Calculated properties

r²SCAN gives the (10-10) surface of Cu5Al (P-62m) (3.8 Å film) a surface formation energy of 1.81 J m-2. MS0 gives Zr2Pt2GaBi (#122) an electron effective mass m* of 0.86 m₀. HSE predicts that a neutral S vacancy in UAsS (P4/nmm) (24-atom cell, from the pure elements) (remark: doubtful: it includes the strain energy of another functional's geometry) has an energy of formation of 4.05 eV. r²SCAN gives a neutral W vacancy in W2Al5 (P4/mbm) (42-atom cell) a DOS near E_F (about ±0.4 eV) of 0.400 states/eV per atom. r2SCAN+D4 gives BaSrCuSi2O7 (P21) a formation enthalpy of -2.84 eV/atom. r2SCAN+D3(BJ) predicts that an ultrathin sheet of 1T-HfSe2 (1 layer thick) has an electron affinity χ of 4.91 eV. LDA predicts that In incorporated on the Sn sublattice (In_Sn) (next to 2 Ge and 2 Si) in SnGe4Si (#1) (1 out of 4) has a DOS near E_F (about ±0.4 eV) of 0.160 states/eV per atom. PBEsol+DMFT gives an ultrathin sheet of RhNi3Se8 (#164) (2L) a largest long-lived d-shell local moment in the paramagnetic state of 0.034 μ_B, a largest instantaneous d-shell moment m_inst of 1.202 μ_B and a quasi-particle mass in units of the bare band mass of 1.057.